Simulation summary

* SnCd2S2Te in P3m1, with the lattice vectors of Pb2SnS2Te: HSE06 (remark: doubtful: a control may not isolate what it is meant to, or may not be quite as described) computed bandgap energy 0.5 eV
* PdO2F5 in P1: r2SCAN+rVV10 computed bandgap energy 0.0 eV
* V2WTaS8 in P3m1: HSE06+D3(BJ) computed bandgap energy 0.0 eV
* MoTa2Si2C5 in P3m1, P3m1 ordering, 0% unlike pairs: PBEsol computed bandgap energy 0.0 eV
* RbKLiP in P63mc: sX-LDA computed bandgap energy 0.3 eV
* CoAg3Sn4 in P-3m1: r²SCAN computed bandgap energy 0.0 eV
* AlB7P6As2 in P3m1: HSE06 computed bandgap energy 0.0 eV
* Fr5BrClI3 in P-1, P1 ordering, 42% unlike pairs: r2SCANh computed bandgap energy 4.6 eV
* PrCO in C2/m, on the lattice of LaCO: PBEsol computed bandgap energy 0.0 eV
* LaSH in P-6m2: evGW0@r2SCAN computed bandgap energy 3.7 eV
* SnTeS4 in P-1: mBEEF computed bandgap energy 1.0 eV
* MgInAlTe4 in I-4: MS2 computed bandgap energy 1.8 eV